{"compound": "amorphous InGaZnO4 (cooled at 3 K/ps)", "system": "H atom (neighbours Zn at 1.77 Å (which has 4 O), Ga at 2.09 Å (4 O); nearest O at 2.22 and 2.26 Å) with the most spin in its sphere at interstitial H (charge 0; as H on metal; nearest metals Zn at 1.8 Å, Ga at 2.1 Å, Ga at 2.4 Å, Ga at 2.6 Å and Ga at 3.3 Å)", "method": "r²SCAN", "remark": "a learned potential made the glass; the structure isn't a minimum in HSE06; this form is never the stable one in HSE06", "integrated s spin density within the atom's PAW sphere [electrons]": 0.249}